Within a fit to the RPA's screening (on r2SCAN's bands), silver zinc fluoride (Ag2Zn3F8) in C2/m is found to have a range-separation parameter of 1.40 Å⁻¹.

strontium tungsten oxide (SrWO4) in P21/c was studied in a fit to the RPA's screening (on r2SCAN's bands), where its range-separation parameter equals 1.37 Å⁻¹.

lanthanum gallium oxide (La3Ga5O12) in Ia-3d was studied in a fit to the RPA's screening (on r2SCAN's bands), where its range-separation parameter equals 1.41 Å⁻¹.

chalcopyrite AgGaS2 was studied in a fit to the RPA's screening (on r2SCAN's bands), where its range-separation parameter equals 1.28 Å⁻¹.

hafnium zirconium oxide (Hf3ZrO8) in P-1 was studied in a fit to the RPA's screening (on r2SCAN's bands), where its range-separation parameter equals 1.47 Å⁻¹.

Within a fit to the RPA's screening (on r2SCAN's bands), LiCaAlF6 (LiCAF) is found to have a range-separation parameter of 1.48 Å⁻¹.

Within a fit to the RPA's screening (on r2SCAN's bands), strontium gallium arsenide (SrGa2As2) in P2/m is found to have a range-separation parameter of 1.19 Å⁻¹.

Within a fit to the RPA's screening (on r2SCAN's bands), bismuth indium sulfide (Bi3InS6) in P21/m is found to have a range-separation parameter of 1.21 Å⁻¹.